Computed values

DFT-PBEsol gives Zr2PdSe6(001) (C2/m, monoclinic) (10.1 Å film) a work function Φ of 5.98 eV.
DFT-PBEsol predicts that the (100) surface of Ti8Si (I4/mmm) (8.6 Å film) has a work function Φ of 3.63 eV.
DFT-PBEsol predicts that UPtIn(10-10) (P-62m, hexagonal) (12.6 Å film) has a work function Φ of 3.36 eV.
DFT-r2SCAN predicts that YTi2Co2(100) (I4/mmm, tetragonal) (8.2 Å film) has a work function Φ of 3.74 eV.
DFT-HSE06 predicts that Ir3Si2(11-20) (P-3m1, trigonal) (6.0 Å film) has a work function Φ of 5.01 eV.
HSE12s gives a thin (010)-oriented layer of CaIr2B2 (about 9 Å thick) a work function Φ of 4.54 eV.
rev-vdW-DF2 predicts that a thin (10-10)-oriented layer of CaBi (about 13 Å thick, with Mg for the outermost Ca) has a work function Φ of 4.42 eV.
HSE12 predicts that VRh3(0001) (P6_3/mmc, hexagonal) (10.7 Å film) has a work function Φ of 5.08 eV.
DFT-HSE06 predicts that a thin (100)-oriented layer of PdAg3 (about 12 Å thick ({0001} on the underlying hexagonal axes)) has a work function Φ of 4.47 eV.
DFT-HSE06 predicts that Sc2Ni2Si(100) (Immm, orthorhombic) (7.8 Å film) has a work function Φ of 3.87 eV.
r2SCAN+D3(BJ)-ATM predicts that CaPt2GaSi(100) (P4/nmm, tetragonal) (8.3 Å film) has a work function Φ of 3.96 eV.
DFT-r2SCAN predicts that LaRhSiN(100) (P4/nmm, tetragonal) (7.9 Å film) has a work function Φ of 3.17 eV.
DFT-PBEsol gives a thin (101)-oriented layer of LaRu2Sb2 (about 8 Å thick (on the ordered crystal's own axes), with Bi for the outermost Sb) a work function Φ of 4.33 eV.
DFT-HSE06 gives TaNi2Al5(100) (I4/mmm, tetragonal) (9.8 Å film) a work function Φ of 4.51 eV.
r2SCAN+rVV10 gives TaNiSi(11-20) (R-3m, rhombohedral) (3.9 Å film) a work function Φ of 4.43 eV.
HISS predicts that the (100) surface of TaRhNiZn (I-4m2) (5.8 Å film) has a work function Φ of 4.47 eV.
HSE12s predicts that ZrPd2Si2(010) (Cmc2_1, orthorhombic) (11.2 Å film) has a work function Φ of 4.25 eV.
mBEEF gives CaMgAu2(11-20) (R-3m, rhombohedral) (11.6 Å film) a work function Φ of 3.67 eV.
DFT-r2SCAN gives the (100) surface of Ca3Al2Si2 (Immm) (10.2 Å film) a work function Φ of 3.89 eV.
DFT-PBEsol gives a thin (010)-oriented layer of Zr3Pt3ZnAl2 (about 12 Å thick ({10-10} on the underlying hexagonal axes), with Cu for the outermost Pt) a work function Φ of 3.84 eV.
HSE03 predicts that a substitutional Te impurity at the Se site (next to 2 Hf and 1 V) in a sheet of HfVS2Se2 (1 in 12) (remark: doubtful) has a work function Φ of 6.13 eV.
optB88-vdW gives CsCl-type OsAl(110) (8.5 Å film) a work function Φ of 5.10 eV.
HISS predicts that Rh3CuZn2(010) (Cmmm, orthorhombic) (6.3 Å film) has a work function Φ of 4.92 eV.
DFT-r2SCAN predicts that the (010) surface of PdNi3 (C2/m) (6.4 Å film) has a work function Φ of 4.39 eV.
DFT-PBEsol predicts that TaPd5Zn4(110) (P4/mmm, tetragonal) (8.0 Å film) has a work function Φ of 4.56 eV.
DFT-PBEsol predicts that InSnBi(11-20) (P3m1, trigonal) (5.1 Å film) has a work function Φ of 3.85 eV.
BEEF-vdW gives Co5CuGa4(101) (P4/mmm, tetragonal) (11.1 Å film) a work function Φ of 4.26 eV.
BEEF-vdW gives ZrNi2Si(10-10) (P6_3/mmc, hexagonal) (6.8 Å film) a work function Φ of 3.97 eV.
optPBE-vdW predicts that BaAsF(001) (Cmcm, orthorhombic) (10.8 Å film) (remark: doubtful) has a work function Φ of 2.94 eV.
DFT-HSE06 predicts that the (101) surface of LaNi4Si2 (I4/mcm) (12.8 Å film) has a work function Φ of 3.46 eV.
r2SCAN+rVV10 gives Mn4AuC2As(11-20) (P-6m2, hexagonal) (5.9 Å film) a work function Φ of 4.49 eV.
r2SCAN+SOC predicts that Pt7Ag5(001) (C2/m, monoclinic) (20.6 Å film) has a work function Φ of 5.26 eV.